{"formula": "reaction of H₃O⁺(aq) with the low-k SiOCH model cluster Si(CH₃)₂(OH)-OH that hydrolyzes the Si–O bond", "case": "3 further explicit waters, etchant at 1 mol/L, associative path", "xc": "PBE0-D3(BJ)/SMD//B3LYP-D4", "remark": "this method missed its lab check; probably too high, as the hydronium must stay beside the bond", "Gibbs free energy of association of the separated reactants into the reactant complex at 25 °C [kJ/mol]": 23.0, "free energy ΔG of the reaction intermediate referenced to infinitely separated reactants (adduct, 25 °C) [kJ/mol]": 78.4, "G_rel of the product complex (25 °C, reference: infinitely separated reactants) [kJ/mol]": 22.2}
{"formula": "aqueous-phase rupture of the Ge–N linkage in GeF₃-NH₂, a molecular model of surface-oxidised germanium nitride, by H₂O₂ whose O–O bond stays unbroken", "case": "3 further explicit waters, etchant at 1 mol/L, associative path", "xc": "PBE0-D3(BJ)/SMD//B3LYP-D4", "remark": "this method missed its lab check", "Gibbs free energy of association of the separated reactants into the reactant complex at 25 °C [kJ/mol]": 26.8, "relative free energy ΔG of the adduct IM1 at 25 °C (separated reactants taken as zero) [kJ/mol]": 4.4, "G(TS2) − G(separated reactants) for H transfer at 25 °C [kJ/mol]": 4.3, "relative free energy at 25 °C of the adduct formed as the second intermediate, with the sum of the isolated reactants set to zero [kJ/mol]": -5.8, "ΔG(separated reactants → adduct IM3) at 25 °C [kJ/mol]": -37.7, "ΔG(TS4) vs. separated reactants (Ge-O formation, 25 °C) [kJ/mol]": -26.1}
{"formula": "neutral aqueous hydrolysis of Si(OH)F₂–OSiH₃ (a cluster mimicking SiO₂) at the Si–O bond", "case": "no further explicit waters, etchant at 1 mol/L, associative path", "xc": "ωB97M-V/C-PCM//B3LYP-D4", "remark": "this method missed its lab check", "Gibbs free energy of association of the separated reactants into the reactant complex at 25 °C [kJ/mol]": 3.4, "activation free energy from the separated reactants to the first transition state (Si–O bond formation) at 25 °C [kJ/mol]": 30.6, "free energy ΔG of the reaction intermediate referenced to infinitely separated reactants (adduct, 25 °C) [kJ/mol]": 31.6, "free-energy change from the separated reactants to the second transition state (Si–O bond scission accompanied by hydrogen transfer) at 25 °C [kJ/mol]": 121.3, "G_rel of the product complex (25 °C, reference: infinitely separated reactants) [kJ/mol]": 20.9}
{"formula": "splitting of the silicon model compound SiH(SiH₃)₂-SiH₃ at the Si-Si bond by the OH⁻ anion in water", "case": "4 further explicit waters, etchant at 1 mol/L, associative path", "xc": "ωB97M-V/C-PCM//B3LYP-D4", "remark": "this method missed its lab check", "Gibbs free energy of association of the separated reactants into the reactant complex at 25 °C [kJ/mol]": 39.0, "activation free energy from the separated reactants to the first transition state (Si–O bond formation) at 25 °C [kJ/mol]": 44.4, "relative free energy ΔG of the adduct IM1 at 25 °C (separated reactants taken as zero) [kJ/mol]": 36.0, "Gibbs energy change from the separated reactants to transition state 2 (Si–Si bond scission) at 25 °C [kJ/mol]": 54.8, "G(INT2) − G(separated reactants) at 25 °C (bond broken, new group on the center) [kJ/mol]": 44.5, "free energy of the H-transfer transition state TS3 relative to the isolated reactants at 25 °C [kJ/mol]": 44.9}
{"formula": "the aqueous cleavage of the Si-Ge bond of Si(OH)-Ge at a corner of a ten-atom cage cut from silicon and capped with H, as on a (111) face, with Si elsewhere (a cluster model of SiGe) by OH⁻", "case": "3 further explicit waters, etchant at 1 mol/L, direct path with no adduct", "xc": "r2SCAN-D4/SMD//B3LYP-D4", "remark": "this method missed its lab check", "Gibbs free energy of association of the separated reactants into the reactant complex at 25 °C [kJ/mol]": -23.7, "relative free energy of the first TS at 25 °C (Si–O formation, Si–Ge rupture and H transfer, separated reactants taken as zero) [kJ/mol]": 40.3, "free energy at 25 °C of the bond-cleaved intermediate with a new group on the centre, relative to the isolated reactants [kJ/mol]": -11.0, "G(TS2) − G(separated reactants) for H transfer at 25 °C [kJ/mol]": -8.1, "G_rel of the product complex (25 °C, reference: infinitely separated reactants) [kJ/mol]": -63.5}
{"formula": "aqueous-phase B–N bond cleavage of B(NH₂)₂–NHB(NH₂)₂ by HF assisted by H₃O⁺ (cluster model of boron nitride)", "case": "3 further explicit waters, etchant at 1 mol/L, its parts already together, associative path", "xc": "r2SCAN-D4/SMD//B3LYP-D4", "remark": "this method missed its lab check", "Gibbs free energy of association of the separated reactants into the reactant complex at 25 °C [kJ/mol]": -45.0, "activation free energy from the separated reactants to the first transition state (B–F bond formation) at 25 °C [kJ/mol]": -20.1, "relative free energy ΔG of the adduct IM1 at 25 °C (separated reactants taken as zero) [kJ/mol]": -71.3, "G(TS2) − G(separated reactants) for H transfer at 25 °C [kJ/mol]": -73.0, "relative free energy at 25 °C of the adduct formed as the second intermediate, with the sum of the isolated reactants set to zero [kJ/mol]": -103.2, "ΔG(separated reactants → adduct IM3) at 25 °C [kJ/mol]": -63.0}
{"formula": "aqueous oxidation of the Si-As bond of SiF3-AsH2 (a cluster model of arsenic-doped silicon) by peracetic acid", "case": "3 further explicit waters, etchant at 1 mol/L, multistep oxidation", "xc": "r2SCAN-D4/SMD//B3LYP-D4", "remark": "this method missed its lab check", "Gibbs free energy of association of the separated reactants into the reactant complex at 25 °C [kJ/mol]": 32.5, "Gibbs energy of activation for TS1 measured from the separated reactants (Si-O formation and H transfer, 25 °C) [kJ/mol]": 32.2, "free energy ΔG of the reaction intermediate referenced to infinitely separated reactants (adduct, 25 °C) [kJ/mol]": 11.9, "TS2 free energy at 25 °C referenced to infinitely separated reactants (As-O bond making, Si-As and O-O bond breaking, H transfer) [kJ/mol]": 13.5, "G_rel of the product complex (25 °C, reference: infinitely separated reactants) [kJ/mol]": -369.6}
{"formula": "H₃PO₄-induced Ge–N bond rupture in the oxidized germanium nitride surface model GeF₃-NH₂ under aqueous conditions", "case": "3 further explicit waters, etchant at 1 mol/L, associative path", "xc": "r2SCAN-D4/SMD//B3LYP-D4", "remark": "this method missed its lab check", "Gibbs free energy of association of the separated reactants into the reactant complex at 25 °C [kJ/mol]": 23.3, "relative free energy ΔG of the adduct IM1 at 25 °C (separated reactants taken as zero) [kJ/mol]": -60.3, "Gibbs free energy of TS2 (Ge–O bond formation) relative to the separated reactants at 25 °C [kJ/mol]": -41.9, "relative free energy at 25 °C of the adduct formed as the second intermediate, with the sum of the isolated reactants set to zero [kJ/mol]": -107.8, "G(TS3) − G(separated reactants) at 25 °C for Ge–N bond breaking with 3 H transfers [kJ/mol]": -18.8, "G_rel of the product complex (25 °C, reference: infinitely separated reactants) [kJ/mol]": -90.4}
{"formula": "Ge–O scission by HF₂⁻(aq) in the Ge(OH)₃-OSiH₃ cluster representing the oxide of SiGe", "case": "4 further explicit waters, etchant at 1 mol/L, associative path", "xc": "ωB97M-V/C-PCM//B3LYP-D4", "remark": "this method missed its lab check", "Gibbs free energy of association of the separated reactants into the reactant complex at 25 °C [kJ/mol]": 5.9, "activation free energy from the separated reactants to the first transition state (Ge–F bond formation) at 25 °C [kJ/mol]": 21.0, "free energy ΔG of the reaction intermediate referenced to infinitely separated reactants (adduct, 25 °C) [kJ/mol]": 0.9, "free-energy change from the separated reactants to the second transition state (Ge–O bond scission accompanied by hydrogen transfer) at 25 °C [kJ/mol]": 30.6, "G_rel of the product complex (25 °C, reference: infinitely separated reactants) [kJ/mol]": -16.4}
{"formula": "In(OH)₂(H₂O)–PH₂ + H₃O⁺(aq) (In–P acid hydrolysis, InP cluster model)", "case": "6 further explicit waters, etchant at 1 mol/L, hydrolysis", "xc": "ωB97M-V/SMD//B3LYP-D4", "remark": "this method missed its lab check; includes the metal's uptake of water; the metal may hold too few waters", "Gibbs free energy of association of the separated reactants into the reactant complex at 25 °C [kJ/mol]": -50.6, "free energy of activation for step 1 (hydrogen transfer) relative to the separate reactants at 25 °C [kJ/mol]": 37.4, "Gibbs energy of the reaction intermediate referenced to the infinitely separated reactants (bond still intact, nothing newly coordinated to the metal except water, 25 °C) [kJ/mol]": -26.9, "G_rel of the product complex (25 °C, reference: infinitely separated reactants) [kJ/mol]": -33.4}
{"formula": "aqueous cleavage of the Si-O bond of Si(OH)3-OB(OH)3⁻ (a cluster model of borosilicate glass) by HF2⁻ with NH4⁺", "case": "3 further explicit waters, etchant at 1 mol/L, its parts already together, associative path", "xc": "ωB97M-V/C-PCM//B3LYP-D4", "remark": "this method missed its lab check", "Gibbs free energy of association of the separated reactants into the reactant complex at 25 °C [kJ/mol]": -7.7, "activation free energy from the separated reactants to the first transition state (Si–F bond formation) at 25 °C [kJ/mol]": 34.3, "relative free energy ΔG of the adduct IM1 at 25 °C (separated reactants taken as zero) [kJ/mol]": 20.2, "G(TS2) − G(separated reactants) for H transfer at 25 °C [kJ/mol]": 33.6, "relative free energy at 25 °C of the adduct formed as the second intermediate, with the sum of the isolated reactants set to zero [kJ/mol]": 8.0, "G_rel of the product complex (25 °C, reference: infinitely separated reactants) [kJ/mol]": -11.7}
{"formula": "Si(OH)₃–GeH₃ + H₃O⁺(aq) (Si–Ge acid hydrolysis, SiGe cluster model)", "case": "3 further explicit waters, etchant at 1 mol/L, associative path", "xc": "PBE0-D3(BJ)/SMD//B3LYP-D4", "remark": "this method missed its lab check; probably too high, as the hydronium must stay beside the bond", "Gibbs free energy of association of the separated reactants into the reactant complex at 25 °C [kJ/mol]": 22.2, "activation free energy from the separated reactants to the first transition state (Si–O bond formation) at 25 °C [kJ/mol]": 84.2, "relative free energy ΔG of the adduct IM1 at 25 °C (separated reactants taken as zero) [kJ/mol]": 81.8, "free-energy change from the separated reactants to the second transition state (Si–Ge bond scission accompanied by hydrogen transfer) at 25 °C [kJ/mol]": 123.5, "G(INT2) − G(separated reactants) at 25 °C (bond broken, new group on the center) [kJ/mol]": 105.2, "G_rel of the product complex (25 °C, reference: infinitely separated reactants) [kJ/mol]": -40.5}